First-principles data

We ran HSE06 hybrid DFT on Sc2TeS [P6_3/mmc] and found that its volume is 21 Å³/atom. We ran DFT (PBEsol) on AlTa [Cmmm] and found that its volume is 16 Å³/atom. We ran MACE-MPA-0 (machine-learned potential) on CuIrSc2 [Fm-3m] (+0.8% biaxial strain in the (110) plane) and found that its volume is 17 Å³/atom. When GaSc3O [P6_3/mmc] is calculated with r2SCAN meta-GGA, the volume is 17 Å³/atom.